First-principles data

orthorhombic GeNRu<sub>2</sub>Sr (Cmcm) / r²SCAN / Im ε<sub>inter</sub> at ħω = 0.5 eV 56 / Im ε<sub>inter</sub> at ħω = 0.75 eV 32 / Im ε<sub>inter</sub> at ħω = 1 eV 25 / Im ε<sub>inter</sub> at ħω = 1.25 eV 21 / Im ε<sub>inter</sub> at ħω = 1.5 eV 22 / Im ε<sub>inter</sub> at ħω = 2 eV 23